Q: What does LAK on r2SCAN geometries give for a Ga atom (bonded to 5 O; 2.95 Å from the defect) at an O vacancy holding two H (charge +2; as one H on metal and a hydroxyl; the missing O was bonded to 1 In and 2 Ga; nearest metals Ga at 1.8 Å, Ga at 1.9 Å, In at 2.5 Å, Ga at 3.2 Å and Ga at 3.6 Å) in amorphous ternary oxide containing indium and gallium in a mole ratio of 1 to 5 (remark: such values missed their lab check; a learned potential made the glass)?
A: The gallium-71 quadrupolar coupling C_Q is -5.1 MHz.

Q: What does HSE06 on r2SCAN geometries give for a Ga atom (bonded to 4 O at 1.80 to 1.88 Å) (the lower in coupling of 2 such) in amorphous Ga-Zn oxide (Ga:Zn = 5:1) (defect-free, quenched sample 7) (remark: such values missed their lab check; a learned potential made the glass)?
A: The gallium-71 quadrupolar coupling C_Q is -17.3 MHz.

Task: estimate the HSE06 on r2SCAN geometries result for a Ga atom (bonded to 6 O at 1.95 to 2.09 Å) in amorphous Ga2O3 (defect-free, quenched sample 8) (remark: such values missed their lab check; a learned potential made the glass).
Answer: gallium-71 quadrupolar coupling C_Q -7.4 MHz

Q: What does r²SCAN give for a Ga atom (bonded to 6 O; 3.39 Å from the defect) at interstitial H (charge -1; as H on metal; nearest metals In at 1.9 Å, In at 1.9 Å, Ga at 2.3 Å, In at 3.2 Å and Ga at 3.3 Å) in amorphous ternary oxide containing indium and gallium in a mole ratio of 2 to 1 (remark: such values missed their lab check; a learned potential made the glass; usually not the lowest form at this charge; the sign means little, as η is near 1)?
A: The gallium-71 quadrupolar coupling C_Q is -10.8 MHz and the η (EFG) is 0.98.